Crystal  Symmetry  Case  Functional  Remark  Result
monoclinic Ga2O3  -  Hf–In defect pair (Hf(Ga)–In(Ga)), charge +1, on the Ga site with 6 O at 1.94 to 2.07 Å, atom: Hf with 6 O at 2.01 to 2.15 Å, part of the defect  r²SCAN ΔSCF  such values missed their lab check, which had only other elements; the frozen core may make Hf's shifts 10 to 20% too large  Hf 4f BE shift referenced to the hafnium-on-gallium defect with charge +1 0.00 eV; initial-state component of the Hf 4f XPS chemical shift, referenced to hafnium substituting for gallium in the +1 charge state 0.00 eV; Hf 4f XPS shift due to final-state effects (referenced to hafnium substituting for gallium in the +1 charge state) 0.00 eV
wurtzite GaN  P63mc  interstitial Rh, charge +2, spin 1/2, about Cs symmetry, nucleus: Ga with 4 N at 1.82 to 2.07 Å and 1 Rh at 2.29 Å, 2.29 Å from the atom with the most spin  hybrid DFT (HSE06)  the isotropic part lacks core polarization  Fermi contact term for ⁶⁹Ga -30.7 MHz; dipolar hyperfine coupling T(⁶⁹Ga) (A∥ = A_iso + 2T) 1.51 MHz